Simulation summary

When the gas-phase reaction Al(CH3CH(CH3)O)(CH3)2 + Si(O)(OSiH3)2 → Al(OSi(OSiH3)2(OCH(CH3)2))(CH3)2 (second reactant: a molecular model of a silanone, which is an Si=O; surface modeled: silica) is calculated with ωB97M-V//ωB97X-D3(BJ) (remark: not checked against measurements; the new group bends back onto the metal, which a surface may not allow), the enthalpy change of the reaction at 298 K is -339.0 kJ mol⁻¹, the reaction free energy ΔG at 100 °C and 1 bar is -256.9 kJ mol⁻¹, the reaction free energy ΔG at 200 °C and 1 bar is -235.1 kJ mol⁻¹, the reaction free energy ΔG at 300 °C and 1 bar is -213.6 kJ mol⁻¹ and the reaction free energy ΔG at 400 °C and 1 bar is -192.4 kJ mol⁻¹.
We ran optB88-vdW//PBE0-D3(BJ) on the gas-phase reaction WO3 → WO2 + O (remark: not checked against measurements) and found that its reaction enthalpy ΔrH at T = 298 K is 628.5 kJ mol⁻¹.
We ran PW6B95-D3(BJ)//ωB97X-D3(BJ) on the gas-phase oxidative addition of SiH4 to Pt(CH3)2(CO) to form PtH(SiH3)(CH3)2(CO) (remark: the same calculation in ωB97M-V missed its lab check on transition metals' reaction enthalpies; the bond is only partly broken in the product) and found that its enthalpy change of the reaction at 298 K is -71.7 kJ mol⁻¹.
When the gas-phase addition reaction of WO2Cl2 with NH3 giving WO(NH2)(OH)Cl2 is calculated with CCSD(T)//ωB97X-D3(BJ) (remark: not checked against measurements), the enthalpy change of the reaction at 298 K is -1.8 kJ mol⁻¹.
We ran CCSD(T)//ωB97X-D3(BJ) on the gas-phase oxidative addition of HCl to Pt(CH3)2(CO) to form PtH(CH3)2Cl(CO) (remark: the same calculation in ωB97M-V missed its lab check on transition metals' reaction enthalpies; a species has a lower, rearranged form) and found that its enthalpy change of the reaction at 298 K is -49.2 kJ mol⁻¹.
When the gas-phase reaction SiH2(CH3)2 → SiHCH3 + CH4 is calculated with ωB97M(2)//PBE0-D3(BJ) (remark: not checked against measurements), the reaction enthalpy ΔrH at T = 298 K is 222.7 kJ mol⁻¹.
We ran r2SCAN+rVV10//PBE0-D3(BJ) on the gas-phase reaction SiCl3OCH(CH3)2 → CH3CHCH2 + SiCl3OH (remark: not checked against measurements) and found that its reaction enthalpy ΔrH at T = 298 K is 74.6 kJ mol⁻¹.
We ran PW6B95-D3(BJ)//ωB97X-D3(BJ) on the gas-phase reaction MoOCl4 + SiF(OH)(OSiH3)2 → Mo(OSiF(OSiH3)2)(OH)Cl4 (second reactant: a molecular model of a silanol beside a fluoride; surface modeled: silica) (remark: not checked against measurements) and found that its enthalpy change of the reaction at 298 K is 28.0 kJ mol⁻¹.
We ran PBE0-D3(BJ) on the gas-phase reaction InI3 + HF → InFI2 + HI (remark: not checked against measurements) and found that its reaction enthalpy ΔHr at T = 298 K is 90.4 kJ mol⁻¹ and its reaction entropy change at 298 K, 1 bar is 19 J/(mol K).
When the gas-phase reaction Hf(CH3)2Cp2 + C6H5OH → Hf(OC6H5)(CH3)Cp2 + CH4 (second reactant: a molecular model of a phenolic hydroxyl; surface modeled: an oxidised carbon mask, or a resist) is calculated with PBE0-D3(BJ)//ωB97X-D3(BJ) (remark: not checked against measurements), the enthalpy change of the reaction at 298 K is -180.2 kJ mol⁻¹.
When the gas-phase reaction Ga(dmap)3 + H2O → Ga(OH)(dmap)2 + Hdmap (dmap: 1-dimethylamino-2-propoxo) is calculated with r2SCAN-D4//PBE0-D3(BJ) (remark: not checked against measurements), the reaction enthalpy ΔHr at T = 298 K is -3.9 kJ mol⁻¹.
We ran ωB97M-V//ωB97X-D3(BJ) on the gas-phase abstraction Pt(MeCp)(CH3)3 + CH3 → Pt(cyclo[C(CH2)CHCHCHCH])(CH3)3 + CH4 (remark: this method missed its lab check on transition metals' reaction enthalpies) and found that its enthalpy change of the reaction at 298 K is -51.7 kJ mol⁻¹, its reaction free energy ΔG at 100 °C and 1 bar is -47.2 kJ mol⁻¹, its reaction free energy ΔG at 200 °C and 1 bar is -46.4 kJ mol⁻¹, its reaction free energy ΔG at 300 °C and 1 bar is -45.6 kJ mol⁻¹ and its reaction free energy ΔG at 400 °C and 1 bar is -44.9 kJ mol⁻¹.
When the gas-phase reaction Sc(Me-amd)Cp2 → Sc(CH3)Cp2 + CH3NCNCH3 (Me-amd: N,N'-dimethylacetamidinate) is calculated with ωB97M(2)//PBE0-D3(BJ) (remark: not checked against measurements), the reaction enthalpy ΔrH at T = 298 K is 303.8 kJ mol⁻¹.
We ran r2SCAN+rVV10//PBE0-D3(BJ) on the gas-phase reaction Zn(C2H5)(hfac) → Zn(C2H5) + hfac (hfac: hexafluoroacetylacetonate) (remark: not checked against measurements) and found that its reaction enthalpy ΔrH at T = 298 K is 424.4 kJ mol⁻¹.
We ran RPBE//PBE0-D3(BJ) on the gas-phase reaction CH3CCC(CH3)O → CH3CCCO + CH3 and found that its reaction enthalpy ΔrH at T = 298 K is 291.0 kJ mol⁻¹.
We ran r2SCAN-D4//PBE0-D3(BJ) on the gas-phase reaction cyclo[CH2CHCHCH2CHCHCHCH] → cyclo[CH2CHCHCHCHCHCHCH] + H and found that its reaction enthalpy ΔrH at T = 298 K is 273.6 kJ mol⁻¹.